a shorted capacitor of polar (Pca21) Hf0.5Zr0.5O2 (001) between RuAl(110) electrodes, 8 cation planes thick, ordered alloy, CsCl-type RuAl strained to fit the film, abrupt single-domain model, polarization counted from cubic fluorite, with 1/2 O removed and 1/2 F added for each outermost cation at its top interface / r2SCAN+rVV10 (remark: not checked against measurements) / change in mean electron barrier of both interfaces on polarization reversal (P$_{up}$ − P$_{down}$): 0.37 eV / up-polarity energy with respect to down polarity: -0.26 J/m2 / top-electrode voltage that equalises the energies of the two polarisation states (to first order): 0.22 V
a shorted capacitor of wurtzite AlN (0001) between Ru(0001) electrodes, 8 cation planes thick, hcp Ru strained to fit the film, abrupt single-domain model, with 2/3 N added for each outermost cation at its top interface / r2SCAN+rVV10 (remark: not checked against measurements) / change in mean electron barrier of both interfaces on polarization reversal (P$_{up}$ − P$_{down}$): 0.58 eV / up-polarity energy with respect to down polarity: -1.78 J/m2 / top-electrode voltage that equalises the energies of the two polarisation states (to first order): 0.64 V
a shorted capacitor of tetragonal (P4mm) PbZr0.5Ti0.5O3 (001) between TiC(001) electrodes, 16 cation planes thick, ending in (Zr,Ti)O2 below and PbO above, ordered alloy, rock-salt TiC strained to fit the film, abrupt single-domain model / RPBE on r2SCAN+rVV10 geometries (remark: not checked against measurements; the electrode is strained by up to 7.7%; carriers spilled into the film in r2SCAN+rVV10, so barriers and fields reflect a pinned band edge, not the interface) / change in mean electron barrier of both interfaces on polarization reversal (P$_{up}$ − P$_{down}$): -0.32 eV
MFM capacitor of tetragonal (P4mm) PbZr$_{0.5}$Ti$_{0.5}$O$_3$ (001) with its Rh-terminated RhAl(001) top and bottom electrodes shorted, 16 cation planes thick, ending in (Zr,Ti)O2 below and PbO above, ordered alloy, CsCl-type RhAl strained to fit the film, abrupt single-domain model / LDA on r2SCAN+rVV10 geometries (remark: not checked against measurements; the electrode is strained by up to 5.2%; a band edge is near the Fermi level in r2SCAN+rVV10, so carriers may spill into the film) / change in mean electron barrier of both interfaces on polarization reversal (P$_{up}$ − P$_{down}$): 0.42 eV
parallel-plate capacitor of wurtzite-type Al$_{0.67}$Sc$_{0.33}$N(0001) with both Pt(111) plates grounded, 8 cation planes thick, ordered alloy with zigzag chains of the rarer cation, fcc Pt strained to fit the film, abrupt single-domain model, with Sc in place of all the outermost cations at its top interface / RPBE on r2SCAN+rVV10 geometries (remark: not checked against measurements) / change in mean electron barrier of both interfaces on polarization reversal (P$_{up}$ − P$_{down}$): 0.29 eV / up-polarity energy with respect to down polarity: -0.81 J/m2
a shorted capacitor of tetragonal (P4mm) PbTiO3 (001) between RuO2-ended SrRuO3(001) electrodes, 17 cation planes thick, ending in PbO, cubic perovskite SrRuO3 strained to fit the film, abrupt single-domain model, with Ca in place of all the outermost cations at its top interface / TASK on r2SCAN+rVV10 geometries (remark: not checked against measurements; sensitive to spin; a band edge is near the Fermi level in r2SCAN+rVV10, so carriers may spill into the film) / change in mean electron barrier of both interfaces on polarization reversal (P$_{up}$ − P$_{down}$): -0.19 eV
ferroelectric Pca2_1 HfO$_2$(001) film sandwiched between Mo(110) electrodes under short-circuit conditions, 8 cation planes thick, bcc Mo strained to fit the film, abrupt single-domain model, polarization counted from cubic fluorite, with 1/2 O removed and 1/2 N added for each outermost cation at its top interface / PBEsol on r2SCAN+rVV10 geometries (remark: not checked against measurements) / change in mean electron barrier of both interfaces on polarization reversal (P$_{up}$ − P$_{down}$): -0.51 eV / up-polarity energy with respect to down polarity: 0.02 J/m2
Pca2_1 Hf$_{0.5}$Zr$_{0.5}$O$_2$(111) ferroelectric capacitor with Pt(111) electrodes under short-circuit boundary conditions, 6 cation planes thick, ordered alloy, fcc Pt strained to fit the film, abrupt single-domain model, polarization counted from cubic fluorite, with W in place of all the outermost cations and 1 O added for each outermost cation at its top interface / LDA on r2SCAN+rVV10 geometries (remark: not checked against measurements; an electrode reconstructed; sensitive to spin) / change in mean electron barrier of both interfaces on polarization reversal (P$_{up}$ − P$_{down}$): -0.18 eV